DFT results

rhombohedral Mg2InCr3S8 (#166) was studied in r²SCAN, where its rms thermal displacement of Mg atoms parallel to c at 298 K equals 0.096 angstrom, its 298 K rms displacement ⟨u_⊥c²⟩^(1/2) of magnesium atoms equals 0.093 angstrom, its rms thermal displacement of In atoms parallel to c at 298 K equals 0.080 angstrom, its 298 K rms displacement ⟨u_⊥c²⟩^(1/2) of indium atoms equals 0.100 angstrom, its rms thermal displacement of Cr atoms parallel to c at 298 K equals 0.080 angstrom and its 298 K rms displacement ⟨u_⊥c²⟩^(1/2) of chromium atoms equals 0.078 angstrom.

Within r²SCAN, BiPtAlO6 (P-31c) is found to have an rms thermal displacement of Bi atoms parallel to c at 298 K of 0.051 angstrom, a 298 K rms displacement ⟨u_⊥c²⟩^(1/2) of bismuth atoms of 0.053 angstrom, an rms thermal displacement of Pt atoms parallel to c at 298 K of 0.052 angstrom, a 298 K rms displacement ⟨u_⊥c²⟩^(1/2) of platinum atoms of 0.045 angstrom, an rms thermal displacement of Al atoms parallel to c at 298 K of 0.068 angstrom and a 298 K rms displacement ⟨u_⊥c²⟩^(1/2) of aluminum atoms of 0.057 angstrom.